With r²SCAN, we obtain for Cu1 Nb3 (Pm-3n) a formation energy per atom of 0.07 eV/atom.
With r²SCAN, we obtain for In1 N1 Sc1 (P4/nmm) a formation energy per atom of -1.44 eV/atom.
With r²SCAN, we obtain for TiTaCr4 (F-43m) a cell volume per atom of 13.4 Å³/atom.
With r2SCAN+U, we obtain for Li4Mn3V(PO4)4 (Pm) a formation energy per atom of -2.53 eV/atom.
With r²SCAN, we obtain for B3 Ni1 (P-1) a cell volume per atom of 7.7 Å³/atom.
With r²SCAN, we obtain for Ga2 Te3 (P2_1/c) a calculated smallest direct gap of 1.42 eV.
Calculations on B1 Sc2 (Pmmm) with r²SCAN yield a crystallographic density Dx of 3.19 g/cm³, an energy above the convex hull of competing phases of 88 meV per atom, an energy of cohesion of 5.11 eV/atom and a Fermi-level density of states of 0.73 per eV per atom.
With PBEsol+DMFT at 600 K with a fixed double counting, we obtain for Cr3 Ru4 Zn1 (Im-3m) (double counting: fixed, bands: pbesol, kelvin: 600) a percentage of magnetic-ion-derived states at the poorer edge of the DMFT gap Eg, reported as 0 if Eg is zero or set by a wide band of 0.00 %.
Calculations on Ba2 Sb6 Si1 (C2/c) with r²SCAN yield a formation energy per atom of -0.44 eV/atom.
With r²SCAN, we obtain for C5 Mo1 Zr4 (R-3m) a crystallographic density Dx of 6.96 g/cm³, an energy above the convex hull of competing phases of 53 meV per atom, an energy of cohesion of 7.43 eV/atom and a Fermi-level density of states of 0.24 per eV per atom.
With r2SCAN+rVV10, we obtain for La1 O5 Si1 Sm1 (C2/c) (remark: 4f levels left out) a calculated Eg of 5.23 eV.
Calculations on Eu3Dy2Si3 (I4/mcm) with r²SCAN (remark: 4f moments left out; the magnetic order is undecided) yield a maximum local magnetic moment of 6.87 μ_B, a magnetisation μ0M of 0.54 T, an absolute value of the spin polarization at EF of 23 % and a lowest energy among non-FM spin configurations, referenced to FM of -1 meV per magnetic atom.
With r²SCAN, we obtain for Dy2 Mo1 O5 (C2/m) (remark: 4f moments left out) a maximum local magnetic moment of 0.48 μ_B and a magnetisation μ0M of 0.00 T.
Calculations on GdY3RuI5 (P1) with r²SCAN yield a maximum local magnetic moment of 7.04 μ_B, a magnetisation μ0M of 0.00 T and a lowest energy among non-FM spin configurations, referenced to FM of -9 meV per magnetic atom.
Calculations on B1 O1 Ti3 (Pnma) with r²SCAN yield a cell volume per atom of 11.5 Å³/atom.
With r2SCAN+DMFT at 600 K with a fixed double counting, paramagnetic, we obtain for Fe1 Ti1 Zn2 (F-43m) (double counting: fixed, bands: r2scan, kelvin: 600) a DMFT gap in the paramagnetic phase of 0.0 eV, a largest dynamically screened local magnetic moment along a single axis in the paramagnetic phase (DMFT) of 1.07 μ_B and a largest DMFT instantaneous local moment m_inst along the spin quantisation axis of 1.89 μ_B.